formula; space group; system; method; result
Ti2SiGe; C2/m; under +2.4% of biaxial strain in the (001) plane (on the ordered crystal's own axes); DFT (PBEsol); near-Fermi-level density of states (DOS, window half-width ≈ 0.4 eV) 0.620 states/eV per atom
Ga6AsP2Sb3; No. 157; (10-10) surface plane, 6.2 Å thick film; DFT (PBE); specific surface energy 0.41 J m⁻²
Mo; -; (111) film, about 13 Å thick; MS2; electron work function 4.05 eV
In2AlPAs2; No. 8; -; PET-MAD-S 1.6 (machine-learned potential); volume per atom 25.5 A^3/atom